Computed values

When a (100)-oriented ordered Ge₀.₂₅Si₀.₇₅ surface (space group C2, No. 5) (13.5 Å film, hydrogen-capped) is calculated with DFT-r2SCAN, the electron affinity is 4.11 eV.
When a (100)-oriented ordered ZnS₀.₄Se₀.₄Te₀.₂ surface (space group Imm2, No. 44) (4.0 Å film) is calculated with DFT-r2SCAN, the electron affinity is 3.09 eV.
When a (112̄0)-oriented ordered Sn₀.₅Ge₀.₅S₀.₅Se₀.₅ surface (space group R3m, No. 160) (6.0 Å film) is calculated with DFT-PBEsol, the electron affinity is 4.08 eV.
When a (112̄0)-oriented ordered HgS₀.₅Se₀.₅ surface (space group P3m1, No. 156) (8.5 Å film) is calculated with DFT-PBEsol, the electron affinity is 4.70 eV.
When a (001)-oriented α-cristobalite GeO₂ surface (space group P4₁2₁2, No. 92) (9.0 Å film) is calculated with PBE+D3(BJ), the electron affinity is 5.61 eV.
We ran DFT-PBE on the (11-20) surface of CdHgSe2 (space group P3m1) (6.6 Å film) and found that its electron affinity is 4.38 eV.
We ran DFT-r2SCAN on a (112̄0)-oriented ordered In₀.₅Al₀.₅P surface (space group P3m1, No. 156) (14.0 Å film) and found that its electron affinity is 3.91 eV.
When a two-dimensional (2D) nanosheet of tetragonal BiOI (space group P4/nmm, No. 129) (3 layers) is calculated with r2SCAN+D3(BJ), the electron affinity is 4.69 eV.
We ran DFT-PBEsol on a (112̄0)-oriented ScGaZnO₄ surface (space group R3m, No. 160) (8.2 Å film) and found that its electron affinity is 3.40 eV.
We ran DFT-r2SCAN on a (010)-oriented Nb₂O₅ surface (space group Pmmn, No. 59) (19.3 Å film) and found that its electron affinity is 4.46 eV. In experiments on Nb2O5 (phase not stated), the electron affinity is 4.25 eV.
When a neutral S vacancy (V_S) (next to 2 Mo and 1 W) in a sheet of ordered W₀.₅Mo₀.₅S₂ (36-atom cell) is calculated with PBE0, the electron affinity is 4.21 eV.
We ran SCAN on a two-dimensional (2D) nanosheet of Zr₂SnPtS₈ (space group C2/m, No. 12) (1 layer) and found that its electron affinity is 5.42 eV.
We ran r2SCAN+D3(BJ)-ATM on a (100)-oriented Ga₂AlAs₃ surface (space group Imm2, No. 44) (8.0 Å film) and found that its electron affinity is 4.00 eV.
When a (001)-oriented orthorhombic BaH₂ surface (11.6 Å film) is calculated with HSEsol, the electron affinity is 0.90 eV.
We ran DFT-PBEsol on a (100)-oriented orthorhombic MgGeN₂ surface (5.5 Å film) and found that its electron affinity is 3.43 eV.
We ran DFT-PBEsol on a (112̄0)-oriented TiO₂ surface (space group P6₂22, No. 180) (9.5 Å film) and found that its electron affinity is 4.23 eV. In the lab, TiO2 (rutile, P42/mnm) shows an electron affinity of 4 eV (single crystal, vacuum-reduced n-type, derived using Au work function 4.9 eV, Au Schottky barrier height).
We ran PBE+D3(BJ) on a sheet of Bi4Sb2Te9 (space group C2/m) (2 layers) and found that its electron affinity is 4.37 eV.
We ran DFT-PBE on a (001)-oriented Pb₃SeTe₂ surface (space group Immm, No. 71) (20.1 Å film) and found that its electron affinity is 4.26 eV.
When a (101̄0)-oriented AlN surface (5.4 Å film) is calculated with HSE06@PBE, the electron affinity is 2.72 eV. As measured, AlN (P63mc) has an electron affinity of 1.9 eV.
We ran HSE06@PBE on a two-dimensional (2D) nanosheet of InBr₃ (space group C2/m, No. 12) (2 layers) and found that its electron affinity is 4.13 eV.
We ran DFT-r2SCAN on the (10-10) surface of Mg3SSe2 (space group P-3m1) (6.6 Å film) and found that its electron affinity is 3.19 eV.
When a (110)-oriented chalcopyrite MgSnAs₂ surface (8.7 Å film) is calculated with revPBE+D3(BJ), the electron affinity is 4.18 eV.
We ran DFT-PBE on a two-dimensional (2D) nanosheet of ordered GeS₀.₅Se₀.₅ (space group P2₁/m, No. 11) (4 layers) and found that its electron affinity is 3.57 eV.
When a two-dimensional (2D) nanosheet of MgAl₂H₈ (space group P3̄m1, No. 164) (2 layers) is calculated with PBEsol+D3(BJ), the electron affinity is 3.20 eV.